Simulation summary

NbZrS3Te [P3m1]
functional: PBEsol+DMFT
largest lasting moment of a d shell in the paramagnet: 0.283 μB
largest instantaneous moment of a d shell: 1.748 μB
mass enhancement of the quasiparticles: 1.170

FeCo2AlC [P4/mmm], +2% biaxial strain in the (100) plane
functional: PBEsol+DMFT
largest lasting moment of a d shell in the paramagnet: 0.738 μB
largest instantaneous moment of a d shell: 1.871 μB
mass enhancement of the quasiparticles: 2.007

CoBiTe [Pmn2_1, No. 31]
functional: PBEsol+DMFT
largest lasting moment of a d shell in the paramagnet: 0.150 μB
largest instantaneous moment of a d shell: 1.360 μB
mass enhancement of the quasiparticles: 1.365

KRhF6 [R-3, No. 148], under 10 GPa pressure
functional: PBEsol+DMFT
largest lasting moment of a d shell in the paramagnet: 1.654 μB
largest instantaneous moment of a d shell: 2.020 μB

Cr3MnSn2 [P4mm]
functional: PBEsol+DMFT
largest lasting moment of a d shell in the paramagnet: 1.282 μB
largest instantaneous moment of a d shell: 2.328 μB
mass enhancement of the quasiparticles: 1.949

hexagonal Ni3In, uniaxial ε_[1-100] = -2.4%, ε⊥ = 0
functional: PBEsol+DMFT
largest lasting moment of a d shell in the paramagnet: 0.184 μB
largest instantaneous moment of a d shell: 1.002 μB
mass enhancement of the quasiparticles: 1.811

fcc Rh
functional: PBEsol+DMFT
largest lasting moment of a d shell in the paramagnet: 0.132 μB
largest instantaneous moment of a d shell: 1.326 μB
mass enhancement of the quasiparticles: 1.225

RuIr3 [Pmmm, No. 47]
functional: PBEsol+DMFT
largest lasting moment of a d shell in the paramagnet: 0.125 μB
largest instantaneous moment of a d shell: 1.569 μB
mass enhancement of the quasiparticles: 1.062

VNb2Pt [P4_2/mmc, No. 131]
functional: PBEsol+DMFT
largest lasting moment of a d shell in the paramagnet: 0.735 μB
largest instantaneous moment of a d shell: 2.049 μB
mass enhancement of the quasiparticles: 1.414

TiIrGeSi [P4mm, No. 99]
functional: PBEsol+DMFT
largest lasting moment of a d shell in the paramagnet: 0.112 μB
largest instantaneous moment of a d shell: 1.590 μB
mass enhancement of the quasiparticles: 1.070

Y2Rh4AlGa3 [Amm2]
functional: PBEsol+DMFT
largest lasting moment of a d shell in the paramagnet: 0.023 μB
largest instantaneous moment of a d shell: 1.169 μB
mass enhancement of the quasiparticles: 1.032

PdPtAg2 [F222, No. 22]
functional: PBEsol+DMFT
largest lasting moment of a d shell in the paramagnet: 0.037 μB
largest instantaneous moment of a d shell: 0.660 μB
mass enhancement of the quasiparticles: 1.025

Ni6SiGa [P4/mmm, No. 123]
functional: PBEsol+DMFT
largest lasting moment of a d shell in the paramagnet: 0.139 μB
largest instantaneous moment of a d shell: 1.012 μB
mass enhancement of the quasiparticles: 1.566

Pd2P [Fm-3m, No. 225], same cell size and shape as Cu2P
functional: PBEsol+DMFT
largest lasting moment of a d shell in the paramagnet: 0.018 μB
largest instantaneous moment of a d shell: 0.803 μB
mass enhancement of the quasiparticles: 1.031

ordered ZrTiSi0.25Ge0.75 [I4mm, No. 107]
functional: PBEsol+DMFT
largest lasting moment of a d shell in the paramagnet: 0.322 μB
largest instantaneous moment of a d shell: 1.660 μB
mass enhancement of the quasiparticles: 1.265

TaMoZnPt [Pmmm, No. 47]
functional: PBEsol+DMFT
largest lasting moment of a d shell in the paramagnet: 0.184 μB
largest instantaneous moment of a d shell: 1.741 μB
mass enhancement of the quasiparticles: 1.106

TiWNbC3 [P3m1, No. 156]
functional: PBEsol+DMFT
largest lasting moment of a d shell in the paramagnet: 0.066 μB
largest instantaneous moment of a d shell: 1.649 μB
mass enhancement of the quasiparticles: 1.040

Ti2ZrC [P63/mmc]
functional: PBEsol+DMFT
largest lasting moment of a d shell in the paramagnet: 0.076 μB
largest instantaneous moment of a d shell: 1.554 μB
mass enhancement of the quasiparticles: 1.083

Sc2Mn2NiRh3 [Fmmm]
functional: PBEsol+DMFT
largest lasting moment of a d shell in the paramagnet: 3.871 μB
largest instantaneous moment of a d shell: 3.980 μB

Ti2PtS2Se4 [P3m1]
functional: PBEsol+DMFT
largest lasting moment of a d shell in the paramagnet: 0.073 μB
largest instantaneous moment of a d shell: 1.465 μB
mass enhancement of the quasiparticles: 1.095

Ti6PtGa [Pm-3, No. 200]
functional: PBEsol+DMFT
largest lasting moment of a d shell in the paramagnet: 0.237 μB
largest instantaneous moment of a d shell: 1.655 μB
mass enhancement of the quasiparticles: 1.225

Sc2Co3Ga [R-3m, No. 166], uniaxial strain ∥ [1-100]: -0.5%
functional: PBEsol+DMFT
largest lasting moment of a d shell in the paramagnet: 0.290 μB
largest instantaneous moment of a d shell: 1.451 μB
mass enhancement of the quasiparticles: 1.418

1T-NbTe2, uniaxial strain ∥ [1-100]: -1.5%
functional: PBEsol+DMFT
largest lasting moment of a d shell in the paramagnet: 0.214 μB
largest instantaneous moment of a d shell: 1.772 μB
mass enhancement of the quasiparticles: 1.144

Ni2GaAl [P4/mmm]
functional: PBEsol+DMFT
largest lasting moment of a d shell in the paramagnet: 0.045 μB
largest instantaneous moment of a d shell: 0.941 μB
mass enhancement of the quasiparticles: 1.177

ZrV2N [P4/nmm, No. 129]
functional: PBEsol+DMFT
largest lasting moment of a d shell in the paramagnet: 0.425 μB
largest instantaneous moment of a d shell: 1.932 μB
mass enhancement of the quasiparticles: 1.351

Au3Rh [Pm-3m, No. 221]
functional: PBEsol+DMFT
largest lasting moment of a d shell in the paramagnet: 0.235 μB
largest instantaneous moment of a d shell: 1.197 μB
mass enhancement of the quasiparticles: 1.273

TiSiC2 [P3m1, No. 156]
functional: PBEsol+DMFT
largest lasting moment of a d shell in the paramagnet: 0.065 μB
largest instantaneous moment of a d shell: 1.460 μB

TaIrCoAl [P4mm, No. 99]
functional: PBEsol+DMFT
largest lasting moment of a d shell in the paramagnet: 0.174 μB
largest instantaneous moment of a d shell: 1.402 μB
mass enhancement of the quasiparticles: 1.170

Ag4TiS4 [I-42m, No. 121]
functional: PBEsol+DMFT
largest lasting moment of a d shell in the paramagnet: 0.029 μB
largest instantaneous moment of a d shell: 1.501 μB

NbAsS [Immm, No. 71], uniaxial strain ∥ [001]: -1.5%
functional: PBEsol+DMFT
largest lasting moment of a d shell in the paramagnet: 0.201 μB
largest instantaneous moment of a d shell: 1.685 μB
mass enhancement of the quasiparticles: 1.131

V8N [Fm-3m, No. 225]
functional: PBEsol+DMFT
largest lasting moment of a d shell in the paramagnet: 0.459 μB
largest instantaneous moment of a d shell: 1.999 μB
mass enhancement of the quasiparticles: 1.430

HfPdSi [Pnma, No. 62]
functional: PBEsol+DMFT
largest lasting moment of a d shell in the paramagnet: 0.022 μB
largest instantaneous moment of a d shell: 0.802 μB
mass enhancement of the quasiparticles: 1.008